DFT results

amorphous InGaZnO4 (cooled at 3 K/ps), Ga atom (bonded to 4 O; 3.30 Å from the defect) at interstitial H (charge -1; as H on metal; nearest metals Zn at 1.7 Å, Ga at 1.8 Å, Ga at 3.0 Å, Zn at 3.3 Å and Ga at 3.3 Å) | LAK on r2SCAN geometries (remark: such values missed their lab check; a learned potential made the glass; usually not the lowest form at this charge; includes a lasting rearrangement of the glass) | ⁷¹Ga NMR quadrupolar coupling parameter C_Q: 10.6 MHz